Simulation summary

Hf2Cr2C3 (C2/m, monoclinic) / PBEsol / density: 10.39 g/cm³ / energy above competing phases: 41 meV/atom / states at Fermi level: 0.63 per eV per atom